First-principles data

* wurtsalt ZrZnN2: r2SCANh cell volume per atom 12.2 A^3/atom
* AlSbO4·H2O (P-1): HSE calculated lowest direct bandgap 4.08 eV
* pyrochlore yttrium dititanate (Fd-3m, cubic): r²SCAN theoretical density 4.98 g/cm^3, signed distance to the hull of all other phases (positive above) 9 meV/atom, cohesive energy (E_coh) 7.05 eV/atom [experiment: density 5.03 g/cm³ (pyrochlore, directly measured density)]
* D022-MgAl3 (I4/mmm): GGA-PBEsol net magnetization 0.00 μB per atom
* Pt4Th2P3 (I-4m2, tetragonal): the RPA on the volume (on r2SCAN's orbitals) V0 (RPA) 18.43 A^3/atom
* In5CoEr (P4/mmm, tetragonal), (113) facet, nonmagnetic calculation: r²SCAN surface formation energy 0.92 J/m^2
* AlScMgO4 (R3m, rhombohedral): r²SCAN formation enthalpy -3.38 eV/atom
* CoPr3O6 (Cmc21, orthorhombic): r2SCAN+U (remark: 4f moments left out) maximum atomic magnetic moment μ_max 2.79 Bohr magnetons, magnetisation μ0M 0.30 T, min(E_non-FM) − EFM 1 meV per magnetic atom